At the r2SCAN+rVV10 level, the (151) surface of LaAg2Sb2 in Cmcm shows a workfunction of 4.2 eV.
At the r²SCAN level, the (201) surface of V4C3 in Cmmm shows a workfunction of 4.2 eV.
At the r2SCAN+rVV10 level, the (101) surface of Li2HgBi in I4/mmm shows a workfunction of 3.9 eV.
According to r²SCAN, orthorhombic Sr3Rh8B6(011) in No. 69 has a workfunction of 3.1 eV.